{"formula": "otherwise hydrogen-covered silicon (110) face", "case": "band of the Si-H stretch of SiH bonded to three Si (3 modes per cell) at the reacting site after the step PH3(g) → PH2* + H* (at two bonded surface atoms (bare Si and bare Si)), supercell cross-section 1.3 nm²", "xc": "r2SCAN+rVV10", "remark": "the product may have lower forms", "intensity-weighted centroid of the harmonic frequencies [1/cm]": 2158, "anharmonic vibrational frequency in the Morse approximation [1/cm]": 2079, "harmonic wavenumber ν̃ of the deuterated analogue (D instead of H) [1/cm]": 1552}
{"formula": "α-cristobalite SiO2(101) with 4.9 single silanols per nm²", "case": "band of the torsion of OH bonded to Si (one mode per cell) at the reacting site after the step O-HfCl3* + N2H4 → O-HfCl2(NHNH2)* + HCl (earlier: HfCl4 binds at O-H and loses Cl as HCl), 1.6 nm² cell", "xc": "PBEsol", "remark": "such values missed their lab check in r2SCAN+rVV10; the product may have lower forms", "harmonic vibrational frequency [1/cm]": 824}